Computed values

## rhombohedral Ta2NbN3 [R32], biaxial ε∥ = +2.4%, (0001) plane
MACE-MPA-0 (machine-learned potential) results
total energy per atom referenced to zero strain: 31.06 meV per atom
average in-plane normal stress (+ tensile, − compressive): 18.53 GPa

## rock-salt HfC [Fm-3m], ε_biax = +2% in the (001) plane, all other strains zero
PET-OMAD-S (machine-learned potential) results
total energy per atom referenced to zero strain: 17.02 meV per atom
average in-plane normal stress (+ tensile, − compressive): 10.84 GPa

## wurtzite ZnO, ε_biax = +2% in the (0001) plane, all other strains zero
Tersoff (force field) results
total energy per atom referenced to zero strain: 9.289 meV per atom
average in-plane normal stress (+ tensile, − compressive): 6.064 GPa

## zinc-blende BP [F-43m], uniaxially strained by -0.75% along [111]
r2SCAN meta-GGA results
total energy per atom referenced to zero strain: 0.938 meV per atom
σ (uniaxial, tension positive): -3.286 GPa